Simulation summary

epsilon-TiH2; r2SCAN; ρ_calc: 3.89 g/cm^3; energy above the lowest-energy combination of other phases: -67 meV/atom; DOS at the Fermi level: 0.27 per eV per atom; vs measured: density = 3.91 g/cm³ (face-centred tetragonal)